Computed values

HSE predicts that a complex of lanthanum substituting for hafnium and a vacant oxygen site in monoclinic HfO₂ (space group No. 14) (charge 0, spin 1/2, on the O site with 3 Hf at a mean 2.08 Å, about C1 symmetry, nucleus: Hf with 7 O at 2.03 to 2.26 Å, 3.52 Å from the atom with the most spin) (remark: hardly checked against measurements for such a metal; the orbital term is left out, and may be large; the isotropic part lacks core polarization) has a principal component of A(¹⁷⁷Hf) with the smallest absolute value of 13.0 MHz, an intermediate-magnitude principal value of the ¹⁷⁷Hf hyperfine tensor of 13.5 MHz and a largest-magnitude principal value of the ¹⁷⁷Hf hyperfine tensor of 15.2 MHz.
HSE predicts that a vacancy of O in HfZrO4 (space group Pc) (polar orthorhombic phase, Hf and Zr in alternate (001) planes, charge -1, spin 1/2, on the O site with 2 Hf and 2 Zr at a mean 2.19 Å, about C1 symmetry, nucleus: Hf with 6 O at 2.05 to 2.21 Å, 3.26 Å from the atom with the most spin) (remark: hardly checked against measurements for such a metal; the isotropic part lacks core polarization) has a principal component of A(¹⁷⁷Hf) with the smallest absolute value of -2.05 MHz, an intermediate-magnitude principal value of the ¹⁷⁷Hf hyperfine tensor of -10.6 MHz and a largest-magnitude principal value of the ¹⁷⁷Hf hyperfine tensor of -15.9 MHz.